When Tb4Mg3Co2 (space group P2/m) is calculated with DFT (r2SCAN), the modulus of rigidity is 24.5 GPa, the E-modulus is 62.5 GPa, the negative ratio of transverse to axial strain is 0.28, the volumetric mass density is 6.32 g/cc, the bulk modulus of elasticity is 46.2 GPa and the universal elastic anisotropy (AU) is 0.85.

We ran DFT (r2SCAN) on Sc3NiGa3Si2 (space group P-62m) and found that its modulus of rigidity is 68.5 GPa, its E-modulus is 170 GPa, its negative ratio of transverse to axial strain is 0.24, its volumetric mass density is 5.23 g/cc, its bulk modulus of elasticity is 110 GPa and its universal elastic anisotropy (AU) is 0.51.

We ran DFT (r2SCAN) on Ca2GaRuO6 (space group P21/c) and found that its modulus of rigidity is 88.5 GPa, its E-modulus is 229 GPa, its negative ratio of transverse to axial strain is 0.29, its volumetric mass density is 5.18 g/cc, its bulk modulus of elasticity is 183 GPa and its universal elastic anisotropy (AU) is 0.08.

We ran DFT (r2SCAN) on Tl2Ag3(PO4)3 (space group C2/c) and found that its modulus of rigidity is 26.0 GPa, its E-modulus is 70.6 GPa, its negative ratio of transverse to axial strain is 0.36, its volumetric mass density is 6.57 g/cc, its bulk modulus of elasticity is 80.3 GPa and its universal elastic anisotropy (AU) is 0.38.

We ran DFT (r2SCAN) on Ho3Co2Ge4 (space group C2/m) and found that its modulus of rigidity is 61.8 GPa, its E-modulus is 154 GPa, its negative ratio of transverse to axial strain is 0.25, its volumetric mass density is 9.05 g/cc, its bulk modulus of elasticity is 101 GPa and its universal elastic anisotropy (AU) is 0.53.

We ran DFT (r2SCAN) on Ta6Mo (space group R-3m) and found that its modulus of rigidity is 67.5 GPa, its E-modulus is 183 GPa, its negative ratio of transverse to axial strain is 0.36, its volumetric mass density is 15.9 g/cc, its bulk modulus of elasticity is 211 GPa and its universal elastic anisotropy (AU) is 0.01.

We ran DFT (r2SCAN) on MnPt5 (space group P4/mmm) and found that its modulus of rigidity is 70.9 GPa, its E-modulus is 193 GPa, its negative ratio of transverse to axial strain is 0.36, its volumetric mass density is 18.9 g/cc, its bulk modulus of elasticity is 236 GPa and its universal elastic anisotropy (AU) is 0.52.

We ran DFT (r2SCAN) on V6CrRu5 (space group Immm) and found that its modulus of rigidity is 112 GPa, its E-modulus is 289 GPa, its negative ratio of transverse to axial strain is 0.29, its volumetric mass density is 9.00 g/cc, its bulk modulus of elasticity is 225 GPa and its universal elastic anisotropy (AU) is 0.02.

We ran DFT (r2SCAN) on Ca4NF5 (space group Immm) and found that its modulus of rigidity is 42.4 GPa, its E-modulus is 106 GPa, its negative ratio of transverse to axial strain is 0.26, its volumetric mass density is 3.00 g/cc, its bulk modulus of elasticity is 72.1 GPa and its universal elastic anisotropy (AU) is 0.46.

We ran DFT (r2SCAN) on Cu2CdSnSeS3 (space group Cm) and found that its modulus of rigidity is 24.6 GPa, its E-modulus is 65.8 GPa, its negative ratio of transverse to axial strain is 0.34, its volumetric mass density is 5.04 g/cc, its bulk modulus of elasticity is 68.7 GPa and its universal elastic anisotropy (AU) is 0.96.

When KPbPS4 (space group Pnma) is calculated with r2SCAN+rVV10, the modulus of rigidity is 6.8 GPa, the E-modulus is 18.5 GPa, the negative ratio of transverse to axial strain is 0.37, the volumetric mass density is 3.77 g/cc, the bulk modulus of elasticity is 23.3 GPa and the universal elastic anisotropy (AU) is 5.5. Experimentally, KPbPS4 (orthorhombic) has a density of 3.665 g/cm³ (single crystal, calculated from lattice parameters, X-ray).

When Sr2MgGa2 (space group C2/m) is calculated with DFT (r2SCAN), the modulus of rigidity is 16.5 GPa, the E-modulus is 42.4 GPa, the negative ratio of transverse to axial strain is 0.28, the volumetric mass density is 3.92 g/cc, the bulk modulus of elasticity is 30.8 GPa and the universal elastic anisotropy (AU) is 3.2.

When BaAg4Se3 (space group Cmcm) is calculated with DFT (r2SCAN), the modulus of rigidity is 8.0 GPa, the E-modulus is 22.8 GPa, the negative ratio of transverse to axial strain is 0.42, the volumetric mass density is 6.90 g/cc, the bulk modulus of elasticity is 46.1 GPa and the universal elastic anisotropy (AU) is 5.5.

When K(HF)(H2PO4) (space group P21/c) is calculated with DFT (r2SCAN), the modulus of rigidity is 9.7 GPa, the E-modulus is 25.4 GPa, the negative ratio of transverse to axial strain is 0.31, the volumetric mass density is 2.20 g/cc, the bulk modulus of elasticity is 21.4 GPa and the universal elastic anisotropy (AU) is 1.7.

We ran DFT (r2SCAN) on SrNb(BO3)2 (space group P-1) and found that its modulus of rigidity is 40.1 GPa, its E-modulus is 107 GPa, its negative ratio of transverse to axial strain is 0.34, its volumetric mass density is 4.14 g/cc, its bulk modulus of elasticity is 103 GPa and its universal elastic anisotropy (AU) is 2.5.

When ScTi5N6 (space group C2/m) is calculated with DFT (r2SCAN), the modulus of rigidity is 195 GPa, the E-modulus is 476 GPa, the negative ratio of transverse to axial strain is 0.22, the volumetric mass density is 5.23 g/cc, the bulk modulus of elasticity is 281 GPa and the universal elastic anisotropy (AU) is 0.06.

When PdGeSbO6 (space group C2/c) is calculated with DFT (r2SCAN), the modulus of rigidity is 82.3 GPa, the E-modulus is 214 GPa, the negative ratio of transverse to axial strain is 0.30, the volumetric mass density is 6.73 g/cc, the bulk modulus of elasticity is 167 GPa and the universal elastic anisotropy (AU) is 0.37.

When Ca3Cu4Zn2 (space group C2/m) is calculated with DFT (r2SCAN), the modulus of rigidity is 21.7 GPa, the E-modulus is 58.0 GPa, the negative ratio of transverse to axial strain is 0.33, the volumetric mass density is 4.74 g/cc, the bulk modulus of elasticity is 56.8 GPa and the universal elastic anisotropy (AU) is 0.98.

We ran DFT (r2SCAN) on Ba2Pd2Sn (space group C2/c) and found that its modulus of rigidity is 18.2 GPa, its E-modulus is 48.4 GPa, its negative ratio of transverse to axial strain is 0.33, its volumetric mass density is 7.18 g/cc, its bulk modulus of elasticity is 47.8 GPa and its universal elastic anisotropy (AU) is 0.14.

When Nb12Sn3Sb (space group Pmmm) is calculated with DFT (r2SCAN), the modulus of rigidity is 45.6 GPa, the E-modulus is 126 GPa, the negative ratio of transverse to axial strain is 0.38, the volumetric mass density is 8.89 g/cc, the bulk modulus of elasticity is 173 GPa and the universal elastic anisotropy (AU) is 0.14.

When IrPtAl2 (space group Cmmm) is calculated with DFT (r2SCAN), the modulus of rigidity is 104 GPa, the E-modulus is 270 GPa, the negative ratio of transverse to axial strain is 0.30, the volumetric mass density is 13.2 g/cc, the bulk modulus of elasticity is 228 GPa and the universal elastic anisotropy (AU) is 0.55.

When NbWMo (space group Fmm2) is calculated with DFT (r2SCAN), the modulus of rigidity is 106 GPa, the E-modulus is 280 GPa, the negative ratio of transverse to axial strain is 0.32, the volumetric mass density is 12.6 g/cc, the bulk modulus of elasticity is 252 GPa and the universal elastic anisotropy (AU) is 0.28.

When Cr3FeRh4 (space group I4/mmm) is calculated with DFT (r2SCAN), the modulus of rigidity is 109 GPa, the E-modulus is 274 GPa, the negative ratio of transverse to axial strain is 0.26, the volumetric mass density is 9.65 g/cc, the bulk modulus of elasticity is 192 GPa and the universal elastic anisotropy (AU) is 0.97.

When Bi2Pd2O7 (space group Fd-3m) is calculated with DFT (r2SCAN), the modulus of rigidity is 78.0 GPa, the E-modulus is 205 GPa, the negative ratio of transverse to axial strain is 0.32, the volumetric mass density is 8.81 g/cc, the bulk modulus of elasticity is 186 GPa and the universal elastic anisotropy (AU) is 0.05.